Simulation summary

Task: estimate the r2SCAN+rVV10 with HSE06 band edges result for C2/m AlNbO4(001) on Pnma MoO3(100).
Answer: valence band offset Ev(AlNbO4) − Ev(MoO3) 1.37 eV and conduction band offset Ec(AlNbO4) − Ec(MoO3) 3.28 eV

Q: What does r2SCAN+rVV10 with HSE06 band edges give for the B1 LiH(100)/cubic Si(110) interface, coincidence cell 4?
A: The valence band offset Ev(LiH) − Ev(Si) is -1.29 eV and the conduction band offset Ec(LiH) − Ec(Si) is 1.56 eV.

Q: What does r2SCAN+rVV10 with HSE06 band edges give for the orthorhombic MgSiN2(100)/cubic CaS(100) interface?
A: The valence band offset Ev(MgSiN2) − Ev(CaS) is -1.00 eV and the conduction band offset Ec(MgSiN2) − Ec(CaS) is 1.19 eV.

Task: estimate the r2SCAN+rVV10 with HSE06 band edges result for the trigonal Se(10-10)/orthorhombic Si2N2O(100) interface, coincidence cell 4.
Answer: valence band offset Ev(Se) − Ev(Si2N2O) 2.72 eV and conduction band offset Ec(Se) − Ec(Si2N2O) -2.35 eV

Task: estimate the r2SCAN+rVV10 with HSE06 band edges result for the orthorhombic LaAsTe(100)/trigonal ThCu2P2(0001) interface.
Answer: valence band offset Ev(LaAsTe) − Ev(ThCu2P2) 0.374 eV and conduction band offset Ec(LaAsTe) − Ec(ThCu2P2) 0.480 eV

Task: estimate the r2SCAN+rVV10 with HSE06 band edges result for the ε-GaSe(0001)/hexagonal BaAgP(0001) interface.
Answer: valence band offset Ev(GaSe) − Ev(BaAgP) -1.54 eV and conduction band offset Ec(GaSe) − Ec(BaAgP) -0.493 eV

Task: estimate the r2SCAN+rVV10 with HSE06 band edges result for the wolframite-type ZnWO4(010)/orthorhombic ScAlN2(110) [wurtzite (10-10)] interface.
Answer: valence band offset Ev(ZnWO4) − Ev(ScAlN2) -2.47 eV and conduction band offset Ec(ZnWO4) − Ec(ScAlN2) -2.34 eV

Q: What does r2SCAN+rVV10 with HSE06 band edges give for the trigonal La2O3(0001)/rhombohedral RbErS2(0001) interface (remark: 4f levels left out)?
A: The valence band offset Ev(La2O3) − Ev(RbErS2) is -3.86 eV and the conduction band offset Ec(La2O3) − Ec(RbErS2) is -1.75 eV.

Q: What does r2SCAN+rVV10 with HSE06 band edges give for P63/mmc MoS2(0001) on F-43m AlAs(111)A, fit 2?
A: The valence band offset Ev(MoS2) − Ev(AlAs) is -0.516 eV and the conduction band offset Ec(MoS2) − Ec(AlAs) is -1.05 eV.

Q: What does r2SCAN+rVV10 with HSE06 band edges give for Fddd RuGa2(010) on P41212 SiO2(101)?
A: The valence band offset Ev(RuGa2) − Ev(SiO2) is 4.21 eV and the conduction band offset Ec(RuGa2) − Ec(SiO2) is -2.76 eV.

Task: estimate the r2SCAN+rVV10 with HSE06 band edges result for the wolframite-type InNbO4(010)/monoclinic Ta2O5(110) interface, coincidence cell 3.
Answer: valence band offset Ev(InNbO4) − Ev(Ta2O5) -0.334 eV and conduction band offset Ec(InNbO4) − Ec(Ta2O5) -0.152 eV

Task: estimate the r2SCAN+rVV10 with HSE06 band edges result for the cubic AlAs(110)/hexagonal ZnS(10-10) [4H polytype] interface.
Answer: valence band offset Ev(AlAs) − Ev(ZnS) 0.612 eV and conduction band offset Ec(AlAs) − Ec(ZnS) -0.850 eV

Task: estimate the r2SCAN+rVV10 with HSE06 band edges result for the trigonal SrMg2As2(0001)/hexagonal BN(0001) interface.
Answer: valence band offset Ev(SrMg2As2) − Ev(BN) 3.48 eV and conduction band offset Ec(SrMg2As2) − Ec(BN) -0.182 eV

Q: What does r2SCAN+rVV10 with HSE06 band edges give for P-3m1 Sm2O2S(0001) on F-43m GaAs(111)B (remark: 4f levels left out)?
A: The valence band offset Ev(Sm2O2S) − Ev(GaAs) is -1.58 eV and the conduction band offset Ec(Sm2O2S) − Ec(GaAs) is 1.05 eV.

Task: estimate the r2SCAN+rVV10 with HSE06 band edges result for the monoclinic HfSe3(001)/cubic InSb(110) interface.
Answer: valence band offset Ev(HfSe3) − Ev(InSb) -0.0729 eV and conduction band offset Ec(HfSe3) − Ec(InSb) 0.665 eV

Q: What does r2SCAN+rVV10 with HSE06 band edges give for the cubic ZnTe(110)/cubic NaBr(100) interface?
A: The valence band offset Ev(ZnTe) − Ev(NaBr) is 2.26 eV and the conduction band offset Ec(ZnTe) − Ec(NaBr) is -1.05 eV.

Q: What does r2SCAN+rVV10 with HSE06 band edges give for the trigonal ZrS2(0001)/hexagonal MoTe2(0001) interface?
A: The valence band offset Ev(ZrS2) − Ev(MoTe2) is -0.760 eV and the conduction band offset Ec(ZrS2) − Ec(MoTe2) is -0.297 eV.

Q: What does r2SCAN+rVV10 with HSE06 band edges give for the hexagonal GaS(0001)/trigonal ThCu2P2(0001) interface?
A: The valence band offset Ev(GaS) − Ev(ThCu2P2) is -1.57 eV and the conduction band offset Ec(GaS) − Ec(ThCu2P2) is 0.359 eV.

Task: estimate the r2SCAN+rVV10 with HSE06 band edges result for the rhombohedral Sb2Te2Se(0001)/orthorhombic Sr2SnS4(100) interface.
Answer: valence band offset Ev(Sb2Te2Se) − Ev(Sr2SnS4) 1.15 eV and conduction band offset Ec(Sb2Te2Se) − Ec(Sr2SnS4) -2.23 eV

Q: What does r2SCAN+rVV10 with HSE06 band edges give for the orthorhombic LaAsTe(001)/SiC(110) [F-43m] interface, coincidence cell 2?
A: The valence band offset Ev(LaAsTe) − Ev(SiC) is 1.62 eV and the conduction band offset Ec(LaAsTe) − Ec(SiC) is -0.144 eV.

Task: estimate the r2SCAN+rVV10 with HSE06 band edges result for the rhombohedral TlBiS2(10-14)/cubic SrS(100) interface.
Answer: valence band offset Ev(TlBiS2) − Ev(SrS) 1.56 eV and conduction band offset Ec(TlBiS2) − Ec(SrS) -1.46 eV

Q: What does r2SCAN+rVV10 with HSE06 band edges give for F-43m BeS(110) on P63/m Si3N4(10-10)?
A: The valence band offset Ev(BeS) − Ev(Si3N4) is 0.269 eV and the conduction band offset Ec(BeS) − Ec(Si3N4) is -1.44 eV.

Q: What does r2SCAN+rVV10 with HSE06 band edges give for the rhombohedral NaNO3(10-14)/wolframite-type InNbO4(110) interface?
A: The valence band offset Ev(NaNO3) − Ev(InNbO4) is -1.61 eV and the conduction band offset Ec(NaNO3) − Ec(InNbO4) is -1.34 eV.

Q: What does r2SCAN+rVV10 with HSE06 band edges give for the trigonal CaCd2Sb2(0001)/cubic InSb(111)A interface?
A: The valence band offset Ev(CaCd2Sb2) − Ev(InSb) is -0.198 eV and the conduction band offset Ec(CaCd2Sb2) − Ec(InSb) is 0.293 eV.

Task: estimate the r2SCAN+rVV10 with HSE06 band edges result for the orthorhombic Cs2Se3(110)/rhombohedral NaYS2(0001) interface, coincidence cell 3.
Answer: valence band offset Ev(Cs2Se3) − Ev(NaYS2) 0.681 eV and conduction band offset Ec(Cs2Se3) − Ec(NaYS2) -0.862 eV

Q: What does r2SCAN+rVV10 with HSE06 band edges give for the trigonal La2O3(0001)/palmierite-type Ba3V2O8(0001) interface?
A: The valence band offset Ev(La2O3) − Ev(Ba3V2O8) is 0.533 eV and the conduction band offset Ec(La2O3) − Ec(Ba3V2O8) is 0.465 eV.

Task: estimate the r2SCAN+rVV10 with HSE06 band edges result for the cubic CaTe(100)/cubic Si(110) interface, coincidence cell 4.
Answer: valence band offset Ev(CaTe) − Ev(Si) -1.20 eV and conduction band offset Ec(CaTe) − Ec(Si) -0.295 eV

Q: What does r2SCAN+rVV10 with HSE06 band edges give for the tetragonal CuInSe2(110)/cubic ZnSe(110) interface?
A: The valence band offset Ev(CuInSe2) − Ev(ZnSe) is 0.665 eV and the conduction band offset Ec(CuInSe2) − Ec(ZnSe) is -0.935 eV.
Experiment gives the interface of ZnSe with CuInSe2 a valence band offset of 0.7 eV (in size, ZnSe on CuInSe2, photoemission) and a conduction band offset of 0.84 eV (ZnSe's edge is the higher, from XPS valence offset and band gaps).

Task: estimate the r2SCAN+rVV10 with HSE06 band edges result for P-3m1 La2O2S(0001) on R-3c Al2O3(0001).
Answer: valence band offset Ev(La2O2S) − Ev(Al2O3) 1.21 eV and conduction band offset Ec(La2O2S) − Ec(Al2O3) -2.91 eV

Task: estimate the r2SCAN+rVV10 with HSE06 band edges result for the hexagonal AlN(10-10)/monoclinic Zn2V2O7(110) interface.
Answer: valence band offset Ev(AlN) − Ev(Zn2V2O7) 1.75 eV and conduction band offset Ec(AlN) − Ec(Zn2V2O7) 3.94 eV

Q: What does r2SCAN+rVV10 with HSE06 band edges give for the cubic ZnTe(100)/cubic ZnGa2O4(100) interface, coincidence cell 2?
A: The valence band offset Ev(ZnTe) − Ev(ZnGa2O4) is 3.42 eV and the conduction band offset Ec(ZnTe) − Ec(ZnGa2O4) is 1.04 eV.

Q: What does r2SCAN+rVV10 with HSE06 band edges give for I41/amd TiO2(112) on Pnma CaTiO3(010)?
A: The valence band offset Ev(TiO2) − Ev(CaTiO3) is -0.0280 eV and the conduction band offset Ec(TiO2) − Ec(CaTiO3) is -0.362 eV.